Relaxed structures from a DFT study of these cases:
- tetrakis(dimethylamido)hafnium adsorbed on a full inhibitor layer of bis(dimethylamino)dimethylsilane (bound by SiMe2(NMe2)2 + H* → SiC4H12N* + C2H7N; 1.9 per nm²) on a disordered RuO2 layer on Ru(0001), with 3.8 OH per nm² (a model of ruthenium's native oxide)
- the reaction O-H* + Hf(NMe2)4 → O-Hf(NMe2)3* + HNMe2 (Hf(NMe2)4 = tetrakis(dimethylamido)hafnium) at a full inhibitor layer of bis(dimethylamino)dimethylsilane (bound by SiMe2(NMe2)2 + H* → SiC4H12N* + C2H7N; 1.9 per nm²) on a disordered RuO2 layer on Ru(0001), with 3.8 OH per nm² (a model of ruthenium's native oxide)
- the reaction Hf(NMe2)4 → C8H23HfN4* + H* (by C-H scission; Hf(NMe2)4 = tetrakis(dimethylamido)hafnium) at a full inhibitor layer of bis(dimethylamino)dimethylsilane (bound by SiMe2(NMe2)2 + H* → SiC4H12N* + C2H7N; 1.9 per nm²) on a disordered RuO2 layer on Ru(0001), with 3.8 OH per nm² (a model of ruthenium's native oxide)
- the reaction O-[C4H12NSi]* + Hf(NMe2)4 → O-Hf(NMe2)3* + [C4H12NSi]NMe2 (Hf(NMe2)4 = tetrakis(dimethylamido)hafnium) at a full inhibitor layer of bis(dimethylamino)dimethylsilane (bound by SiMe2(NMe2)2 + H* → SiC4H12N* + C2H7N; 1.9 per nm²) on a disordered RuO2 layer on Ru(0001), with 3.8 OH per nm² (a model of ruthenium's native oxide)
- tetrakis(dimethylamido)hafnium adsorbed on a full inhibitor layer of bis(dimethylamino)dimethylsilane (bound by SiMe2(NMe2)2 + H* → SiC4H12N* + C2H7N; 1.9 per nm²), less one molecule per cell, on a disordered RuO2 layer on Ru(0001), with 3.8 OH per nm² (a model of ruthenium's native oxide)
- the reaction O-H* + Hf(NMe2)4 → O-Hf(NMe2)3* + HNMe2 (Hf(NMe2)4 = tetrakis(dimethylamido)hafnium) at a full inhibitor layer of bis(dimethylamino)dimethylsilane (bound by SiMe2(NMe2)2 + H* → SiC4H12N* + C2H7N; 1.9 per nm²), less one molecule per cell, on a disordered RuO2 layer on Ru(0001), with 3.8 OH per nm² (a model of ruthenium's native oxide)

They can include metastable forms and reference structures, such as a clean host or a free molecule. Learned potentials proposed many of the starting structures, and made any amorphous part.

A slab (C16H52HfN6O35Ru91Si2, net moment 4.5 μB), relaxed in r2SCAN+rVV10 with the first 25 atoms held:
203
Lattice="13.485 0 0 -6.7425 11.6784 0 0 0 27.5" pbc="T T F"
Ru 1.348 0.779 6
Ru 4.045 0.779 6
Ru 6.742 0.779 6
Ru 9.439 0.779 6
Ru 12.136 0.779 6
Ru 0 3.114 6
Ru 2.697 3.114 6
Ru 5.394 3.114 6
Ru 8.091 3.114 6
Ru 10.788 3.114 6
Ru -1.349 5.45 6
Ru 1.348 5.45 6
Ru 4.045 5.45 6
Ru 6.742 5.45 6
Ru 9.439 5.45 6
Ru -2.697 7.786 6
Ru 0 7.786 6
Ru 2.697 7.786 6
Ru 5.394 7.786 6
Ru 8.091 7.786 6
Ru -4.046 10.121 6
Ru -1.349 10.121 6
Ru 1.348 10.121 6
Ru 4.045 10.121 6
Ru 6.742 10.121 6
Ru 10.798 1.544 8.044
Ru 5.387 1.567 8.039
Ru -1.35 3.906 8.041
Ru 1.338 3.895 8.03
Ru 4.035 3.891 8.041
Ru 6.746 3.881 8.048
Ru 9.425 3.882 8.014
Ru -2.685 6.221 8.038
Ru -0.032 6.239 8.042
Ru 2.718 6.234 8.047
Ru -1.358 8.563 8.044
Ru 1.351 8.566 8.043
Ru 6.748 8.558 8.022
Ru -5.374 10.918 8.036
Ru -2.707 10.904 8.042
Ru -0.001 10.885 8.039
Ru 0.017 1.54 8.082
Ru 2.675 1.564 8.08
Ru 8.087 1.558 8.072
Ru 5.399 6.222 8.061
Ru 8.086 6.244 8.054
Ru -4.044 8.551 8.052
Ru 4.071 8.595 8.069
Ru 2.704 10.867 8.081
Ru 5.39 10.919 8.059
Ru 10.722 3.071 10.038
Ru 1.329 5.53 10.028
Ru 6.811 10.241 10.047
Ru 6.677 0.731 10.117
Ru 9.475 0.816 10.145
Ru 5.48 3.065 10.129
Ru -0.055 3.194 10.077
Ru 6.767 5.419 10.105
Ru 9.42 5.423 10.066
Ru 4.08 5.463 10.141
Ru -2.706 7.734 10.1
Ru 5.416 7.72 10.139
Ru -0.04 7.799 10.104
Ru 2.768 7.795 10.102
Ru 8.141 7.795 10.146
Ru 1.252 10.026 10.136
Ru -3.962 10.078 10.12
Ru -1.302 10.109 10.113
Ru 12.178 0.839 10.183
Ru 4.041 0.886 10.152
Ru 8.076 3.039 10.207
Ru 2.554 3.148 10.159
Ru -1.332 5.423 10.214
Ru 1.344 0.82 10.274
Ru 4.233 10.097 10.275
O 2.571 10.742 11.418
O 9.52 2.376 11.569
O -0.72 4.245 11.841
O -2.797 9.82 11.858
O 6.641 0.256 12.014
O 9.36 5.113 11.994
O 1.123 6.126 11.968
O 12.064 1.275 12.137
O 4.071 1.373 12.057
O 2.134 3.475 12.088
O 6.772 5.242 12.103
O 5.565 7.568 12.086
O 2.953 7.973 12.097
O 8.357 7.684 12.214
O 5.094 10.113 12.201
O 1.378 1.087 12.294
Ru 4.03 3.39 12.266
O 4.059 5.386 12.289
Ru 6.804 9.027 12.26
Ru 6.578 11.484 12.344
Ru 6.786 2.101 12.363
Ru -3.856 11.542 12.388
Ru -0.348 7.49 12.682
Ru -3.091 7.982 12.659
Ru 1.654 9.33 12.668
Ru -2.265 5.434 12.762
Ru -0.841 10.252 12.813
O -5.383 10.331 12.926
Ru 0.822 4.606 13.136
O 5.59 3.154 13.231
Ru 8.104 5.937 13.289
Ru 2.592 6.407 13.299
Ru 5.608 6.151 13.39
Ru 8.958 2.79 13.476
O 10.753 3.685 13.554
O -1.543 8.592 13.674
O -0.625 5.826 13.781
O -3.511 6.497 13.883
O 1.237 7.795 13.868
O 0.725 10.437 13.864
O -2.365 11.21 13.891
Ru 11.782 2.025 13.968
O 10.049 1.355 14.135
H 7.734 0.732 14.289
O 7.446 1.669 14.285
O 0.103 3.081 14.318
O 8.139 4.284 14.317
H 4.448 9.684 14.316
O 12.772 0.266 14.362
O 4.149 6.918 14.418
O 2.187 4.949 14.493
O 6.934 7.054 14.562
H 5.359 11.286 14.592
H 6.226 4.33 15.029
O 5.455 4.919 15.079
H 6.896 9.697 15.215
H 3.643 2.08 15.343
H 3.236 9.005 15.376
C 4.198 9.517 15.379
H 5.376 1.969 15.546
H -4.84 11.079 15.523
Si -2.401 11.406 15.543
H 10.636 4.309 15.776
H -4.015 9.561 15.779
C 4.428 1.552 15.892
Si -0.086 3.267 15.942
H 4.034 10.494 15.86
H 3.052 5.517 16.046
H -0.205 8.759 15.97
N 11.743 2.526 16.068
N 5.2 8.754 16.077
C -4.006 10.619 16.059
H -1.035 5.554 16.193
C 6.454 9.453 16.191
H 9.702 2.908 16.309
H 0.706 5.538 16.292
H 9.346 5.928 16.279
Hf 5.525 6.733 16.27
H -1.943 8.705 16.252
H 0.989 10.901 16.264
C 10.647 3.441 16.428
H 2.267 7.607 16.405
N -1.1 10.634 16.359
H 1.126 1.203 16.491
H 7.921 3.826 16.547
H 6.806 0.689 16.618
C -0.189 4.996 16.593
C -1.022 9.199 16.559
H 12.404 0.617 16.682
H 10.646 0.858 16.709
H 8.611 7.457 16.737
H 7.192 8.845 16.727
H 2.103 2.633 16.787
H 6.372 10.39 16.765
C 0.112 11.295 16.797
C 11.613 1.324 16.909
C 1.101 2.218 16.889
N 3.433 5.928 16.909
H 4.31 1.763 16.959
N 7.376 5.781 16.956
C 8.669 6.402 17.001
H -4.193 10.696 17.134
C 7.413 4.396 17.334
C 2.573 7.065 17.298
H 6.407 3.98 17.427
H 10.742 3.757 17.473
H 4.055 4.057 17.635
H -0.84 8.973 17.62
H -0.25 4.982 17.686
H 1.674 6.718 17.814
C 3.415 4.886 17.941
H 0.27 11.129 17.873
H 11.662 1.597 17.969
H 0.857 2.175 17.954
H 9.119 6.304 18.002
H 3.128 7.729 17.962
H 2.399 4.508 18.091
H 7.955 4.242 18.278
H 5.185 9.136 18.368
N 5.651 7.094 18.464
H 3.773 5.301 18.881
C 5.646 8.422 19.045
H 5.982 5.132 19.182
H 6.664 8.776 19.287
C 6.063 6.168 19.498
H 7.104 6.338 19.825
H 5.093 8.419 19.997
H 5.437 6.29 20.396

A slab (C16H52HfN6O35Ru91Si2, net moment 0.7 μB), relaxed in r2SCAN+rVV10 with the first 25 atoms held:
203
Lattice="13.485 0 0 -6.7425 11.6784 0 0 0 27.5" pbc="T T F"
Ru 1.348 0.779 6
Ru 4.045 0.779 6
Ru 6.742 0.779 6
Ru 9.439 0.779 6
Ru 12.136 0.779 6
Ru 0 3.114 6
Ru 2.697 3.114 6
Ru 5.394 3.114 6
Ru 8.091 3.114 6
Ru 10.788 3.114 6
Ru -1.349 5.45 6
Ru 1.348 5.45 6
Ru 4.045 5.45 6
Ru 6.742 5.45 6
Ru 9.439 5.45 6
Ru -2.697 7.786 6
Ru 0 7.786 6
Ru 2.697 7.786 6
Ru 5.394 7.786 6
Ru 8.091 7.786 6
Ru -4.046 10.121 6
Ru -1.349 10.121 6
Ru 1.348 10.121 6
Ru 4.045 10.121 6
Ru 6.742 10.121 6
Ru 10.796 1.543 8.05
Ru 5.383 1.555 8.028
Ru -1.349 3.904 8.049
Ru 1.335 3.899 8.023
Ru 4.03 3.903 8.04
Ru 9.43 3.887 8.016
Ru -2.684 6.222 8.039
Ru -0.029 6.241 8.037
Ru 2.728 6.237 8.047
Ru -4.043 8.546 8.038
Ru -1.35 8.571 8.044
Ru 1.357 8.57 8.037
Ru 6.746 8.555 8.022
Ru -5.379 10.922 8.031
Ru -2.705 10.896 8.041
Ru 0.012 1.544 8.081
Ru 2.67 1.561 8.074
Ru 8.095 1.553 8.067
Ru 6.745 3.887 8.054
Ru 5.407 6.211 8.08
Ru 8.078 6.235 8.064
Ru 4.077 8.592 8.066
Ru -0.003 10.891 8.055
Ru 2.708 10.869 8.082
Ru 5.391 10.921 8.06
Ru 1.342 5.531 10.018
Ru 6.818 10.258 10.045
Ru 6.681 0.757 10.102
Ru 9.457 0.831 10.149
Ru 4.035 0.893 10.136
Ru 5.432 3.074 10.095
Ru 10.715 3.064 10.051
Ru -0.041 3.205 10.088
Ru 2.577 3.173 10.124
Ru 9.436 5.425 10.069
Ru -2.694 7.748 10.087
Ru 5.435 7.71 10.148
Ru -0.019 7.8 10.097
Ru 2.777 7.804 10.094
Ru 8.167 7.78 10.134
Ru 1.249 10.041 10.141
Ru -4.003 10.077 10.097
Ru 12.181 0.84 10.194
Ru 8.11 3.05 10.168
Ru -1.322 5.427 10.209
Ru 6.771 5.371 10.151
Ru 4.096 5.467 10.17
Ru -1.299 10.125 10.164
Ru 1.32 0.836 10.273
Ru 4.248 10.076 10.274
O 2.599 10.789 11.384
O 9.483 2.348 11.601
O -0.616 4.267 11.843
O -2.729 9.893 11.782
O 6.535 0.711 12.04
O 4.008 1.383 12.021
O 9.48 5.087 12.01
O 1.188 6.161 11.951
O 2.227 3.513 12.104
O 5.698 7.439 12.059
O 2.979 8.055 12.066
O 12.059 1.26 12.161
O 8.447 7.669 12.151
Ru 6.842 8.975 12.237
O 5.112 10.041 12.21
O 1.339 1.093 12.296
Ru 4.116 3.351 12.31
O 6.816 4.911 12.306
Ru -3.894 11.545 12.323
Ru 6.561 11.453 12.334
Ru 6.652 2.622 12.441
O 4.138 5.369 12.392
Ru -0.275 7.55 12.638
Ru -3.001 8.054 12.619
Ru 1.671 9.435 12.66
Ru -2.157 5.479 12.762
Ru -0.827 10.502 12.769
O -5.382 10.314 12.882
Ru 0.928 4.67 13.151
Ru 8.223 5.911 13.29
Ru 2.644 6.489 13.254
Ru 9.129 2.897 13.52
Ru 5.755 6.135 13.498
O -1.43 8.752 13.549
O 10.953 3.722 13.582
O 5.293 3.069 13.708
O -0.52 5.912 13.753
O -3.396 6.578 13.845
O 1.277 7.898 13.828
O 0.752 10.655 13.766
O -2.495 11.222 13.853
H 7.698 0.865 13.975
Ru 11.917 2.027 14.008
O 7.541 1.826 14.122
O 10.139 1.46 14.216
O 12.712 0.141 14.344
O 4.223 7.144 14.31
O 0.238 3.136 14.359
O 8.391 4.336 14.437
O 7.165 7.094 14.41
O 2.24 5.079 14.509
H 5.223 11.216 14.479
H 5.578 4.144 15.06
O 5.712 5.079 15.296
H 4.206 7.052 15.345
H -5.137 11.465 15.344
H 3.68 2.035 15.442
H -4.67 9.792 15.507
Si -2.679 11.308 15.504
H 5.372 1.71 15.729
C -4.437 10.8 15.859
C 4.365 1.388 15.995
Si -0.001 3.436 15.964
H 10.59 4.064 15.957
H -1.038 8.261 16.01
N 11.952 2.452 16.12
H -1.287 5.582 16.055
H -2.77 8.562 16.112
H 9.408 6.737 16.218
H 3.796 9.156 16.196
H 0.519 10.06 16.229
H 0.437 5.823 16.254
H 2.171 7.317 16.261
N -1.573 10.278 16.319
H 6.699 0.035 16.458
H 9.883 2.536 16.499
C -0.391 5.163 16.51
H 8.7 5.152 16.459
C -1.804 8.862 16.517
H 12.935 0.639 16.625
C 10.755 3.188 16.577
H 7.439 3.413 16.591
H 11.165 0.599 16.733
H 5.467 8.862 16.684
C -0.241 10.676 16.726
H 1.583 1.696 16.772
C 12.055 1.208 16.912
H 2.236 3.325 16.888
N 4.189 7.198 16.889
C 4.426 8.637 16.935
H -4.642 10.852 16.932
C 1.333 2.725 17.028
H 2.625 5.804 17.047
C 8.899 6.1 16.954
H 4.204 1.551 17.061
C 2.778 6.886 17.071
Hf 5.816 5.88 17.271
N 7.677 6.703 17.425
H 8.442 8.662 17.387
H 6.735 2.044 17.453
C 7.042 3.092 17.558
H 10.876 3.495 17.621
H -0.512 5.166 17.599
H -1.785 8.607 17.587
H 9.6 5.932 17.789
H -0.114 10.566 17.814
H 4.204 9.066 17.923
H 12.103 1.453 17.978
N 5.932 3.925 17.972
H 2.377 7.276 18.017
H 1.059 2.767 18.086
C 7.932 7.972 18.066
H 7.863 3.112 18.296
H 7.006 8.435 18.413
H 4.862 2.328 18.836
H 8.582 7.839 18.946
C 5.208 3.344 19.073
H 4.342 3.954 19.336
N 5.576 6.374 19.376
H 3.76 7.414 19.401
H 7.387 5.405 19.804
H 5.838 3.259 19.974
C 4.524 7.052 20.082
C 6.592 5.953 20.311
H 4.913 7.91 20.655
H 4.041 6.391 20.822
H 7.039 6.82 20.822
H 6.172 5.311 21.101

A slab (C16H52HfN6O35Ru91Si2, net moment 1.6 μB), relaxed in r2SCAN+rVV10 with the first 25 atoms held:
203
Lattice="13.485 0 0 -6.7425 11.6784 0 0 0 27.5" pbc="T T F"
Ru 1.348 0.779 6
Ru 4.045 0.779 6
Ru 6.742 0.779 6
Ru 9.439 0.779 6
Ru 12.136 0.779 6
Ru 0 3.114 6
Ru 2.697 3.114 6
Ru 5.394 3.114 6
Ru 8.091 3.114 6
Ru 10.788 3.114 6
Ru -1.349 5.45 6
Ru 1.348 5.45 6
Ru 4.045 5.45 6
Ru 6.742 5.45 6
Ru 9.439 5.45 6
Ru -2.697 7.786 6
Ru 0 7.786 6
Ru 2.697 7.786 6
Ru 5.394 7.786 6
Ru 8.091 7.786 6
Ru -4.046 10.121 6
Ru -1.349 10.121 6
Ru 1.348 10.121 6
Ru 4.045 10.121 6
Ru 6.742 10.121 6
Ru 5.382 1.557 8.033
Ru -1.349 3.902 8.049
Ru 1.336 3.899 8.024
Ru 4.031 3.906 8.044
Ru 9.428 3.885 8.018
Ru -2.684 6.22 8.036
Ru -0.029 6.241 8.038
Ru 2.726 6.235 8.043
Ru -4.043 8.547 8.036
Ru -1.349 8.571 8.043
Ru 1.353 8.573 8.033
Ru 6.746 8.557 8.019
Ru -5.379 10.923 8.029
Ru -2.706 10.899 8.042
Ru 0.012 1.543 8.083
Ru 10.797 1.542 8.053
Ru 2.671 1.56 8.077
Ru 8.095 1.554 8.071
Ru 6.744 3.885 8.059
Ru 5.407 6.209 8.076
Ru 8.077 6.233 8.063
Ru 4.076 8.594 8.06
Ru -0.003 10.894 8.054
Ru 2.709 10.87 8.082
Ru 5.392 10.921 8.06
Ru 1.342 5.532 10.018
Ru 6.821 10.262 10.048
Ru 6.679 0.761 10.108
Ru 4.037 0.894 10.143
Ru 5.416 3.076 10.108
Ru 10.714 3.062 10.052
Ru -0.038 3.202 10.089
Ru 2.589 3.183 10.12
Ru 9.436 5.425 10.067
Ru -2.692 7.745 10.081
Ru 5.433 7.712 10.13
Ru -0.018 7.8 10.099
Ru 2.771 7.806 10.079
Ru 8.168 7.777 10.128
Ru 1.246 10.042 10.141
Ru -4.006 10.075 10.094
Ru 9.457 0.831 10.154
Ru 12.183 0.838 10.2
Ru 8.114 3.052 10.176
Ru -1.32 5.429 10.21
Ru 6.77 5.376 10.155
Ru 4.094 5.466 10.163
Ru -1.303 10.129 10.157
Ru 1.325 0.832 10.272
Ru 4.25 10.071 10.273
O 2.605 10.783 11.378
O 9.482 2.349 11.608
O -0.622 4.249 11.833
O -2.735 9.882 11.767
O 6.514 0.738 12.045
O 4.001 1.372 12.044
O 9.49 5.095 12.007
O 1.203 6.132 11.955
O 5.716 7.426 12.03
O 2.972 8.037 12.029
O 2.236 3.495 12.096
O 8.469 7.672 12.136
O 12.062 1.239 12.167
Ru 6.853 8.966 12.238
O 5.119 10.028 12.221
O 1.343 1.081 12.297
O 6.808 4.937 12.323
Ru 6.569 11.438 12.342
Ru -3.887 11.535 12.34
Ru 4.125 3.32 12.37
O 4.141 5.34 12.377
Ru 6.631 2.657 12.456
Ru -0.249 7.517 12.631
Ru -2.977 8.045 12.605
Ru 1.68 9.412 12.648
Ru -2.145 5.479 12.76
Ru -0.813 10.507 12.754
O -5.374 10.303 12.896
Ru 0.927 4.633 13.147
Ru 8.241 5.923 13.282
Ru 2.676 6.458 13.261
Ru 9.135 2.912 13.526
Ru 5.744 6.177 13.522
O -1.401 8.744 13.515
O 10.957 3.722 13.56
O 0.772 10.66 13.737
O 5.313 3.139 13.768
O -0.508 5.88 13.769
O -3.375 6.584 13.842
O 1.299 7.883 13.824
H 7.697 0.876 13.943
O -2.463 11.156 13.863
Ru 11.925 2.042 14.003
O 7.543 1.835 14.101
O 10.142 1.479 14.223
O 4.201 7.102 14.207
O 12.759 0.178 14.372
O 0.276 3.08 14.357
O 8.393 4.35 14.435
O 7.166 7.171 14.361
O 2.261 5.048 14.49
H 5.278 11.253 14.533
H 5.693 4.348 15.305
O 5.739 5.308 15.405
H -5.056 10.866 15.352
H 4.548 9.605 15.532
Si -2.595 11.004 15.523
H 3.61 1.692 15.627
H -4.397 9.256 15.554
H 4.483 7.368 15.69
H 5.328 1.449 15.78
H 6.2 8.994 15.809
H 10.9 4.363 15.887
H -0.604 8.118 15.861
C -4.284 10.296 15.876
Si 0.111 3.244 15.989
H -2.361 8.201 15.968
C 4.361 1.061 16.108
N 11.923 2.515 16.092
H -0.616 5.623 16.134
H 0.726 10.111 16.151
H 9.882 2.991 16.349
H 9.588 6.66 16.269
C 5.215 9.122 16.26
N -1.376 10.041 16.252
H 8.55 5.249 16.374
H 2.633 8.394 16.425
C -1.438 8.599 16.387
C 10.859 3.459 16.488
H 1.38 1.187 16.575
H 1.066 5.394 16.585
N 4.658 7.808 16.629
H -0.043 11.64 16.583
H 12.565 0.584 16.672
H 10.803 0.83 16.657
C 0.066 4.964 16.67
C -0.103 10.56 16.713
C 11.767 1.287 16.897
H 6.868 2.615 16.904
H 4.274 3.402 16.925
H -4.494 10.339 16.948
C 1.251 2.189 16.985
H 2.23 2.666 17.029
C 8.996 6.053 16.967
H 5.299 9.768 17.136
H 4.278 1.167 17.19
C 3.297 7.949 17.175
H 2.905 6.968 17.445
H -1.384 8.308 17.447
H 10.975 3.716 17.546
Hf 6.088 6.175 17.457
N 7.984 6.828 17.649
H -0.215 4.938 17.728
H 9.688 5.603 17.694
H 0.041 10.332 17.779
C 6.864 3.11 17.889
C 4.551 3.859 17.881
N 5.95 4.222 17.95
H 11.785 1.535 17.963
H 0.884 2.101 18.012
H 3.92 4.753 18.008
H 7.883 3.454 18.087
H -4.172 8.403 18.069
H 3.304 8.576 18.065
H 6.618 2.343 18.639
C 8.569 7.772 18.572
H 4.261 3.167 18.688
H 5.507 8.83 18.943
H 7.81 8.422 19.008
N 5.396 6.761 19.337
H 9.086 7.256 19.396
C 5.275 8.139 19.754
H 4.262 8.379 20.12
H 5.258 4.862 20.215
C 5.108 5.908 20.471
H 5.964 8.367 20.583
H 4.073 6.043 20.827
H 5.764 6.145 21.324

A slab (C14H45HfN5O35Ru91Si2, net moment 0.7 μB), relaxed in r2SCAN+rVV10 with the first 25 atoms held:
193
Lattice="13.485 0 0 -6.7425 11.6784 0 0 0 27.5" pbc="T T F"
Ru 1.348 0.779 6
Ru 4.045 0.779 6
Ru 6.742 0.779 6
Ru 9.439 0.779 6
Ru 12.136 0.779 6
Ru 0 3.114 6
Ru 2.697 3.114 6
Ru 5.394 3.114 6
Ru 8.091 3.114 6
Ru 10.788 3.114 6
Ru -1.349 5.45 6
Ru 1.348 5.45 6
Ru 4.045 5.45 6
Ru 6.742 5.45 6
Ru 9.439 5.45 6
Ru -2.697 7.786 6
Ru 0 7.786 6
Ru 2.697 7.786 6
Ru 5.394 7.786 6
Ru 8.091 7.786 6
Ru -4.046 10.121 6
Ru -1.349 10.121 6
Ru 1.348 10.121 6
Ru 4.045 10.121 6
Ru 6.742 10.121 6
Ru 10.798 1.543 8.046
Ru 5.388 1.564 8.04
Ru -1.35 3.906 8.043
Ru 1.338 3.895 8.029
Ru 4.035 3.889 8.04
Ru 6.744 3.878 8.047
Ru 9.426 3.882 8.015
Ru -2.683 6.22 8.038
Ru -0.031 6.238 8.04
Ru 2.719 6.235 8.046
Ru -4.044 8.549 8.042
Ru -1.355 8.567 8.044
Ru 1.351 8.567 8.042
Ru 6.747 8.561 8.019
Ru -5.377 10.919 8.037
Ru -2.706 10.901 8.043
Ru -0.002 10.886 8.045
Ru 0.013 1.542 8.083
Ru 2.677 1.566 8.082
Ru 8.087 1.558 8.074
Ru 5.4 6.218 8.057
Ru 8.086 6.242 8.05
Ru 4.069 8.597 8.066
Ru 2.703 10.869 8.084
Ru 5.389 10.922 8.064
Ru 10.72 3.068 10.042
Ru 1.333 5.53 10.025
Ru 6.676 0.73 10.125
Ru 5.46 3.069 10.131
Ru -0.05 3.195 10.08
Ru 6.771 5.411 10.098
Ru 9.422 5.423 10.063
Ru 4.084 5.459 10.139
Ru -2.703 7.735 10.092
Ru 5.415 7.715 10.123
Ru -0.035 7.796 10.101
Ru 2.769 7.798 10.1
Ru 8.148 7.79 10.135
Ru 1.249 10.025 10.141
Ru -3.988 10.08 10.105
Ru -1.308 10.105 10.133
Ru 6.809 10.255 10.053
Ru 9.473 0.818 10.151
Ru 12.184 0.839 10.2
Ru 4.043 0.882 10.155
Ru 8.081 3.039 10.205
Ru 2.568 3.156 10.164
Ru -1.329 5.423 10.216
Ru 1.337 0.82 10.254
Ru 4.232 10.091 10.281
O 2.574 10.752 11.415
O 9.519 2.374 11.583
O -0.698 4.248 11.843
O -2.739 9.824 11.82
O 6.643 0.284 12.03
O 9.394 5.1 11.996
O 1.154 6.131 11.964
O 4.062 1.347 12.062
O 2.146 3.473 12.097
O 6.817 5.194 12.1
O 5.571 7.539 12.05
O 2.961 7.994 12.09
O 12.063 1.271 12.167
O 8.382 7.687 12.181
Ru 6.801 9.007 12.246
O 5.086 10.082 12.221
O 1.37 1.059 12.286
Ru 4.037 3.349 12.293
O 4.077 5.358 12.3
Ru 6.801 2.13 12.375
Ru -3.872 11.511 12.363
Ru 6.556 11.467 12.356
Ru -3.064 7.99 12.643
Ru -0.317 7.502 12.67
Ru 1.663 9.35 12.682
Ru -2.238 5.436 12.766
Ru -0.833 10.275 12.83
O -5.396 10.314 12.907
Ru 0.85 4.622 13.144
O 5.58 3.133 13.275
Ru 8.146 5.954 13.271
Ru 2.613 6.418 13.293
Ru 5.654 6.131 13.356
Ru 8.998 2.801 13.508
O 10.804 3.685 13.573
O -1.518 8.597 13.657
O -0.595 5.849 13.767
O -3.487 6.513 13.872
O 1.252 7.807 13.861
O 0.727 10.449 13.885
O -2.466 11.151 13.873
Ru 11.821 2.033 14.01
O 10.08 1.377 14.179
H 7.744 0.726 14.276
O 7.469 1.667 14.28
O 8.183 4.3 14.325
O 12.771 0.229 14.383
O 0.127 3.123 14.355
O 4.2 6.954 14.383
O 2.19 4.987 14.497
O 6.973 7.122 14.483
H 4.1 9.349 14.517
H 5.362 11.248 14.627
H 6.419 4.419 15.03
O 5.63 4.987 15.089
H 3.527 2.059 15.315
H -5.096 11.218 15.428
H 5.257 1.885 15.525
Si -2.62 11.361 15.519
C 3.818 9.546 15.555
H 2.74 9.333 15.655
H -4.411 9.633 15.7
H 3.925 10.625 15.749
H 10.575 4.297 15.847
C 4.292 1.499 15.861
Si -0.083 3.413 15.968
C -4.303 10.689 15.966
N 11.787 2.567 16.102
H -1.136 5.678 16.121
Hf 5.529 6.937 16.105
H -0.589 8.583 16.093
H -2.346 8.639 16.226
H 0.61 5.73 16.286
H 0.705 10.653 16.346
H 9.717 2.849 16.387
N -1.397 10.514 16.376
C 10.641 3.422 16.487
N 4.616 8.758 16.474
H 6.603 0.501 16.633
C -0.281 5.159 16.552
H 7.922 5.228 16.569
C -1.424 9.082 16.603
H 12.574 0.689 16.689
H 1.346 1.509 16.669
H 10.807 0.844 16.793
H 9.178 6.435 16.828
C -0.161 11.11 16.84
C 11.757 1.359 16.95
H 4.176 1.717 16.925
H 2.121 3.077 16.882
C 1.178 2.536 16.992
H -4.49 10.789 17.039
C 8.244 6.023 17.244
N 7.243 7.057 17.373
H 10.748 3.736 17.531
H 2.712 7.065 17.488
H -0.377 5.155 17.643
N 4.419 5.856 17.558
H 5.877 4.361 17.728
H -1.347 8.862 17.679
H 4.207 3.785 17.793
H 2.409 5.348 17.816
C 4.403 9.211 17.835
H -0.048 10.966 17.925
H 11.835 1.636 18.007
C 3.093 6.186 18.008
H -4.787 8.433 17.998
H 4.832 10.212 18.008
H 0.911 2.536 18.053
C 4.878 4.602 18.091
H 3.33 9.279 18.074
H 8.49 5.578 18.222
H 7.022 8.964 18.213
C 7.684 8.1 18.261
H 4.855 8.527 18.558
H 3.068 6.376 19.093
H 4.902 4.623 19.191
H 7.727 7.748 19.304
